Simulation summary

Compound; Space group; Method; Result
C10H16N4Se3; P21; r2SCAN+rVV10; "electrons per atom (filled shells, Se 4p) 4.1; band centre from the valence band top (filled shells, Se 4p) -1.79 eV"
Hf2 Mg1 N4 Zr1; Imma; DFT-r2SCAN; "electrons per atom (filled shells, Hf 5d) 2.3; band centre from the Fermi level (filled shells, Hf 5d) -4.93 eV; electrons per atom (filled shells, Zr 4d) 2.4; band centre from the Fermi level (filled shells, Zr 4d) -4.39 eV; electrons per atom (filled shells, N 2p) 4.3; band centre from the Fermi level (filled shells, N 2p) -5.11 eV"
Ce3Ni2Ga2; Pbcm; DFT-r2SCAN; "electrons per atom (filled shells, Ga 4s) 1.1; band centre from the Fermi level (filled shells, Ga 4s) -6.45 eV; electrons per atom (filled shells, Ga 4p) 2.2; band centre from the Fermi level (filled shells, Ga 4p) -1.93 eV"
K8BaTe6; I-42m; r2SCAN+rVV10; "states at the Fermi level per eV per atom of its element (Ba 5d) 0.13; states at the Fermi level per eV per atom of its element (Te 5s) 0.005; states at the Fermi level per eV per atom of its element (Te 5p) 0.69"